Task: estimate the HSEsol result for AgGaS3Zn in P1.
Answer: calculated energy band gap 1.83 eV

Task: estimate the rev-vdW-DF2 result for a 2D slab of FIrS in P3m1 (1 layer).
Answer: calculated energy band gap 1.87 eV

Task: estimate the HSE result for the (1 0 0) Al5NbTi2 surface in I4/mmm (3.9 Å film).
Answer: calculated energy band gap 0.00 eV

Q: What does PBEsol+DMFT give for Ni4P2Sr in P4_2/mnm?
A: The calculated energy band gap is 0.00 eV.

Q: What does SG4 give for As3Ga4InSb2 in R3m?
A: The calculated energy band gap is 0.00 eV.

Task: estimate the mBEEF result for the (11-20) surface of Sc2SbS in R3m (9.3 Å film).
Answer: calculated energy band gap 0.00 eV

Task: estimate the GGA-PBEsol result for the (110) surface of HfZrRuRh in F-43m (4.6 Å film).
Answer: calculated energy band gap 0.00 eV

Task: estimate the HSE result for a (11-20)-oriented film of InMg2N (about 8 Å thick (on the ordered crystal's own axes), with Al for the outermost In).
Answer: calculated energy band gap 0.00 eV

Task: estimate the HSE result for the (1 0 0) face of cherepanovite (AsRh) (14.1 Å film).
Answer: calculated energy band gap 0.00 eV
Measurements on bulk AsRh (B31, Pnma) find a band gap of 0 eV (a metal, no gap).

Q: What does r²SCAN give for the (1 0 0) AlGa4N3P2 surface in C2 (11.5 Å film)?
A: The calculated energy band gap is 0.70 eV.

Task: estimate the PBE0 result for BaH4NiSr in Cmcm.
Answer: calculated energy band gap 1.83 eV

Task: estimate the HSE result for the (100) surface of SrIr2Ge2 in I4/mmm (6.3 Å film).
Answer: calculated energy band gap 0.00 eV

Task: estimate the HSE result for the (1 0 0) BaO4S surface in Pnma (4.4 Å film).
Answer: calculated energy band gap 6.56 eV

Task: estimate the LDA result for the (010) surface of FeAsSe in P21/c (11.6 Å film).
Answer: calculated energy band gap 0.00 eV
When bulk FeAsSe (arsenopyrite type, P21/c) is measured, the band gap is 0.6 eV (ceramic, thermal gap, from data at 600-900 K, resistivity versus temperature).

Task: estimate the DSH result for NbO10V3 in Pm.
Answer: calculated energy band gap 4.23 eV

Q: What does r2SCAN+SOC give for the (100) surface of La3AuAg3 in Imm2 (9.3 Å film)?
A: The calculated energy band gap is 0.00 eV.